First-principles data

compound	symmetry	system	theory	remark	result	lab value
trigonal Rb2LiCoCl6	P-3m1, trigonal	neutral chlorine vacancy, supercell of 30 atoms	r2SCAN meta-GGA	-	average outward displacement of the defect's nearest neighbors 0.200 angstrom; maximum change in position of a host atom 0.255 angstrom	-
TiWB2	Amm2	neutral W-on-Ti antisite, 28-atom cell, from the pure elements	optB88-vdW	doubtful: it includes the strain energy of another functional's geometry	defect formation energy 1.4 eV	-
triclinic RbICl	P-1, triclinic	(100) facet, 9.1 Å thick layer	r²SCAN+D3(BJ)-ATM	-	E_vac − E_CBM 3.3 eV	-
trigonal HfZr4TiN6	P3m1, trigonal	substitutional oxygen on the nitrogen site (site 1 of 6), 1 of 18 replaced	BEEF-vdW	-	average DOS within approximately ±0.4 eV of the Fermi level 0.354 states/eV per atom	-
tetragonal Ti2Ga3	P4/m, tetragonal	(110) facet, 4.4 Å thick layer	DFT (PBEsol)	-	average DOS within approximately ±0.2 eV of the Fermi level 1.419 states/eV per atom	-
tetragonal Li2TlAsS4	I-42m, tetragonal	-	rev-vdW-DF2	doubtful	direction-averaged hole mass mh (harmonic mean) 0.528 mₑ	-
orthorhombic Mg3SSe2	Immm, orthorhombic	(001) facet, 11.4 Å thick layer	r2SCAN meta-GGA	-	surface energy γ 0.7 J/m²	-
triclinic Ba4Mn3NiAs4N2	P1, triclinic	-	r2SCAN meta-GGA	doubtful	computed band-gap energy 0.0 eV	-
orthorhombic Ti5W	Cmmm, orthorhombic	-	WC	-	average DOS within approximately ±0.4 eV of the Fermi level 1.480 states/eV per atom	-
tetragonal GeSe2	I-42d, tetragonal	-	HISS	-	computed largest gap near EF 2.927 eV; computed E_LUMO − E_HOMO 2.927 eV	GeSe2 (amorphous): optical gap 2.2 eV (optical absorption)
tetragonal FeNi5Ga2	I4/mmm, tetragonal	-	r2SCAN meta-GGA	-	enthalpy of formation -0.2 eV atom⁻¹	-
monoclinic MnGeSe4	P2/m, monoclinic	-	rVV10	-	enthalpy of formation -0.3 eV atom⁻¹	-
GdFeO3-type YTiO3	-	substitutional tungsten on the titanium site, 1 of 8 replaced	HSE06 hybrid DFT	doubtful: it includes the strain energy of another functional's geometry	energy of substitution 5.3 eV	-
TiNbFe4	F-43m	Co substituting for Fe, 1 in 16	DFT-LDA	doubtful: it includes the strain energy of another functional's geometry	energy of substitution 0.0 eV	-
tetragonal BaMgPtGe2	I-4m2, tetragonal	-	r2SCAN meta-GGA	-	cell volume per atom 22 A^3/atom	-
monoclinic MnVB6	Cm, monoclinic	-	HSEsol	-	average DOS within approximately ±0.4 eV of the Fermi level 0.139 states/eV per atom; spin polarization near the Fermi level 32.16 %; highest spin moment of any atom 2.262 μB; VB3–MnB3 mixing energy (C2/m endmembers as reference) 25.03 meV atom⁻¹	-
AuCu4Si	C2/m	neutral Si-on-Au antisite, 24-atom cell, from the pure elements	MACE-MPA-0 (machine-learned potential)	-	defect formation energy 0.0 eV	-
tetragonal PuIn	P4/mmm, tetragonal	(110) facet, 11.0 Å thick layer	DFT (PBEsol)	-	work function Φ 3.7 eV	-
C54 TiGe2	Fddd, orthorhombic	(001) facet, 10.9 Å thick layer	DFT-LDA	-	average DOS within approximately ±0.2 eV of the Fermi level 0.745 states/eV per atom	-
tetragonal RhPdZnAl	P4mm, tetragonal	(110) facet, 4.3 Å thick layer	DFT-LDA	doubtful: it includes the strain energy of another functional's geometry	surface energy γ 1.9 J/m²	-
chalcopyrite CuAlS2	-	substitutional lead on the aluminum site, 1 of 8 replaced	r2SCAN meta-GGA	-	lattice parameter a 5.339 angstrom; unit-cell edge length c 10.67 angstrom; mean distance between the dopant and its 4 nearest neighbours 2.650 angstrom; atomic volume change ΔΩ/Ω0 3.522 %	-
tetragonal Nb2In5	P4/mbm, tetragonal	(100) facet, 5.0 Å thick layer	HSE06 hybrid DFT	-	work function Φ 4.4 eV	-
cubic NbCoCuIn	F-43m, cubic	(110) facet, 10.8 Å thick layer	HISS+SOC	doubtful: it includes the strain energy of another functional's geometry	surface energy γ 2.0 J/m²	-
cubic In2MnZnF6	Fm-3m, cubic	substitutional gallium on the manganese site, 1 of 4 replaced	r2SCAN meta-GGA	doubtful: the moment doesn't fit the electron count, so bands are partly filled on this k-mesh	total spin moment per cell 14.89 μB; highest spin moment of any atom 4.418 μB	-